## calcium manganese molybdenum oxide (CaMnMo₂O₈) [I4̄m2]
r2SCAN + SOC results
magnetocrystalline anisotropy energy per unit volume: -0.0019 MJ/m³
magnetocrystalline anisotropy energy: -0.0020 meV per magnetic atom

## scandium cobalt tin germanide (ScCo₄Sn₄Ge₂) [I4̄2m]
r2SCAN + SOC results
magnetocrystalline anisotropy energy per unit volume: -0.024 MJ/m³
magnetocrystalline anisotropy energy: -0.0068 meV per magnetic atom

## Co3Ni [P63/mmc]
r2SCAN + SOC results
magnetocrystalline anisotropy energy per unit volume: -0.26 MJ/m³
magnetocrystalline anisotropy energy: -0.017 meV per magnetic atom

## V2FePd [P4/mmm]
r2SCAN + SOC results
magnetocrystalline anisotropy energy per unit volume: -0.014 MJ/m³
magnetocrystalline anisotropy energy: -0.0044 meV per magnetic atom

## intermetallic NbFe₂Ni₈ [C2/m]
r2SCAN + SOC results
magnetocrystalline anisotropy energy per unit volume: 0.23 MJ/m³
magnetocrystalline anisotropy energy: 0.022 meV per magnetic atom
anisotropy field: 0.64 T
magnetic hardness parameter κ: 0.60
upper bound on (BH)_max: 160 kJ/m³

## intermetallic CoNi₁₄Ir [Amm2]
r2SCAN + SOC results
magnetocrystalline anisotropy energy per unit volume: 0.091 MJ/m³
magnetocrystalline anisotropy energy: 0.0066 meV per magnetic atom

## Ba2LaRuO6 [C2/m]
r2SCAN + SOC results
magnetocrystalline anisotropy energy per unit volume: 0.0082 MJ/m³
magnetocrystalline anisotropy energy: 0.0080 meV per magnetic atom

## lanthanum cobalt palladium phosphide (La₂Co₂PdP₄) [P4̄m2]
r2SCAN + SOC results
magnetocrystalline anisotropy energy per unit volume: -0.15 MJ/m³
magnetocrystalline anisotropy energy: -0.074 meV per magnetic atom

## intermetallic Nb₆MnFe [I4/mmm]
r2SCAN + SOC results
magnetocrystalline anisotropy energy per unit volume: -0.22 MJ/m³
magnetocrystalline anisotropy energy: -0.089 meV per magnetic atom

## vanadium phosphide (VP₄) [C2/m]
r2SCAN + SOC results
magnetocrystalline anisotropy energy per unit volume: 0.0046 MJ/m³
magnetocrystalline anisotropy energy: 0.0023 meV per magnetic atom

## intermetallic WCrCo₂ [P4/mmm]
r2SCAN + SOC results
magnetocrystalline anisotropy energy per unit volume: -0.45 MJ/m³
magnetocrystalline anisotropy energy: -0.13 meV per magnetic atom

## zirconium iron silicide (ZrFeSi) [P4/nmm]
r2SCAN + SOC results
magnetocrystalline anisotropy energy per unit volume: -0.73 MJ/m³
magnetocrystalline anisotropy energy: -0.21 meV per magnetic atom

## Ba₃CoN₂F [P4/mmm]
r2SCAN + SOC results
magnetocrystalline anisotropy energy per unit volume: -0.024 MJ/m³
magnetocrystalline anisotropy energy: -0.022 meV per magnetic atom

## intermetallic Co₅Ir₂ [C2/m]
r2SCAN + SOC results
magnetocrystalline anisotropy energy per unit volume: 6.93 MJ/m³
magnetocrystalline anisotropy energy: 0.74 meV per magnetic atom
anisotropy field: 11 T
magnetic hardness parameter κ: 1.86
upper bound on (BH)_max: 503 kJ/m³

## intermetallic MnCu₆Zn [P6̄m2]
r2SCAN + SOC results
magnetocrystalline anisotropy energy per unit volume: 0.074 MJ/m³
magnetocrystalline anisotropy energy: 0.045 meV per magnetic atom

## intermetallic BaCoGa [P2₁/m]
r2SCAN + SOC results
magnetocrystalline anisotropy energy per unit volume: 0.033 MJ/m³
magnetocrystalline anisotropy energy: 0.018 meV per magnetic atom

## K3Mn2SnBr9 [P-3m1]
r2SCAN + SOC results
magnetocrystalline anisotropy energy per unit volume: -0.0008 MJ/m³
magnetocrystalline anisotropy energy: -0.0012 meV per magnetic atom

## scandium iron nickel carbide (Sc₂FeNiC) [P4/mmm]
r2SCAN + SOC results
magnetocrystalline anisotropy energy per unit volume: -0.067 MJ/m³
magnetocrystalline anisotropy energy: -0.031 meV per magnetic atom

## intermetallic Sc₄TiCo₅ [P4/mmm]
r2SCAN + SOC results
magnetocrystalline anisotropy energy per unit volume: -0.044 MJ/m³
magnetocrystalline anisotropy energy: -0.0083 meV per magnetic atom

## intermetallic Ni₆PtCu₅ [Immm]
r2SCAN + SOC results
magnetocrystalline anisotropy energy per unit volume: 0.89 MJ/m³
magnetocrystalline anisotropy energy: 0.13 meV per magnetic atom
anisotropy field: 8.2 T
magnetic hardness parameter κ: 3.87
upper bound on (BH)_max: 15 kJ/m³

## intermetallic YNi₉In₂ [R3̄m]
r2SCAN + SOC results
magnetocrystalline anisotropy energy per unit volume: -0.29 MJ/m³
magnetocrystalline anisotropy energy: -0.032 meV per magnetic atom

## TaCo3Zn2 [Cmmm]
r2SCAN + SOC results
magnetocrystalline anisotropy energy per unit volume: 0.42 MJ/m³
magnetocrystalline anisotropy energy: 0.065 meV per magnetic atom

## intermetallic Y₂Ru₃Ga [R3̄m]
r2SCAN + SOC results
magnetocrystalline anisotropy energy per unit volume: 0.45 MJ/m³
magnetocrystalline anisotropy energy: 0.10 meV per magnetic atom
anisotropy field: 5.2 T
magnetic hardness parameter κ: 3.45
upper bound on (BH)_max: 9 kJ/m³

## NiIr2Pd [R-3m]
r2SCAN + SOC results
magnetocrystalline anisotropy energy per unit volume: -0.61 MJ/m³
magnetocrystalline anisotropy energy: -0.21 meV per magnetic atom

## intermetallic Zr₆CrBi₂ [P6̄2m]
r2SCAN + SOC results
magnetocrystalline anisotropy energy per unit volume: 0.21 MJ/m³
magnetocrystalline anisotropy energy: 0.27 meV per magnetic atom

## sodium beryllium vanadium selenide (NaBeVSe₃) [Cmcm]
r2SCAN + SOC results
magnetocrystalline anisotropy energy per unit volume: 0.084 MJ/m³
magnetocrystalline anisotropy energy: 0.064 meV per magnetic atom

## calcium cobalt boride (CaCo₄B) [P6/mmm]
r2SCAN + SOC results
magnetocrystalline anisotropy energy per unit volume: 1.46 MJ/m³
magnetocrystalline anisotropy energy: 0.17 meV per magnetic atom

## intermetallic MnIr₅Al₄ [P4/mmm]
r2SCAN + SOC results
magnetocrystalline anisotropy energy per unit volume: -0.54 MJ/m³
magnetocrystalline anisotropy energy: -0.46 meV per magnetic atom

## lanthanum vanadium silicide (LaVSi₃) [P6₃/mmc]
r2SCAN + SOC results
magnetocrystalline anisotropy energy per unit volume: -0.029 MJ/m³
magnetocrystalline anisotropy energy: -0.016 meV per magnetic atom

## Fe2CoRuP2 [Pmc21]
r2SCAN + SOC results
magnetocrystalline anisotropy energy per unit volume: 0.35 MJ/m³
magnetocrystalline anisotropy energy: 0.050 meV per magnetic atom
anisotropy field: 1.2 T
magnetic hardness parameter κ: 0.90
upper bound on (BH)_max: 108 kJ/m³

## Na2MnGeF6 [R3]
r2SCAN + SOC results
magnetocrystalline anisotropy energy per unit volume: -0.0003 MJ/m³
magnetocrystalline anisotropy energy: -0.0003 meV per magnetic atom

## CoIrGaAl [P4mm]
r2SCAN + SOC results
magnetocrystalline anisotropy energy per unit volume: 0.021 MJ/m³
magnetocrystalline anisotropy energy: 0.0065 meV per magnetic atom